Compound; Space group; Functional; K0 [GPa]
HfPd3Pt4; Immm; DFT (r2SCAN); 226
Ca2Ni21B6; Fm-3m; DFT (r2SCAN); 201
BaMn3(PO4)3; Imma; r2SCAN+U; 104
Fe3Cr2Sb(PO4)6; P1; r2SCAN+U; 135
tin(IV) fluoride; I4_1/a; DFT (r2SCAN); 69
SrLaTa2O3N3; P1; DFT (r2SCAN); 168
MgTiPd6; P4/mmm; DFT (r2SCAN); 164
Y6CuS5; C2/m; DFT (r2SCAN); 86